formula, space group, case, method, remark, mean electron effective mass [m_e], measured
Pb3SnO4, Pm, -2% biaxial strain in the (001) plane, rev-vdW-DF2, "doubtful: the k-points may have missed a band edge, or a crossing of bands", 0.50, -
tetragonal InAlSb₂, No. 115, -, PBE, -, 0.05, -
orthorhombic MgCdZn₂O₄, No. 38, under uniaxial strain of -0.75% in the [010] direction, PBE, -, 0.18, -
Na2H2OSe, Pm, at 8 GPa, LDA, -, 0.32, -
zinc-blende silver(I) bromide, -, under biaxial strain of +0.5% in the (001) plane, PBEsol+D3(BJ), -, 0.16, unstrained AgBr (Fm-3m): electron mass = 0.29 m_e (polaron)
Pb2ZrTiO6, P4mm, -, PBE, doubtful, 1.04, -
monoclinic InAl₃O₆, No. 8, under biaxial strain of -2.25% in the (100) plane, PBEsol, -, 0.34, -
tetragonal Sr₂ZrSnO₆, No. 87, -, r2SCAN, -, 0.50, -
Pb2ZrHfO6, I4mm, -, PBEsol, -, 0.32, -
rhombohedral ZnGaAlO₄, No. 160, sheared by +2.25% between the [112̄0] and [11̄00] axes, PBEsol, -, 0.27, -
orthorhombic HfSnO₄, No. 65, -, rSCAN, -, 0.36, -
HfWO5, I4mm, -, AM05, -, 0.41, -